Compound; Space group; Theory; ΔH_f [eV atom⁻¹]
KCuBeCl4; I-4, no. 82; r²SCAN; -1.53
LiAsTe2; Fd-3m; r²SCAN; -0.38
KNO; C2/m; r²SCAN; -0.84
V6RhGa; Pm-3, no. 200; r²SCAN; -0.31
RbBi2F7; Pmmn; r²SCAN; -2.69
Li3PO2S2; Pc, no. 7; r2SCAN+rVV10; -1.79
(HF)3(NF3); R3, no. 146; r2SCAN+D4; -1.18
Ba2GeSi; Amm2; r2SCAN+rVV10; -0.64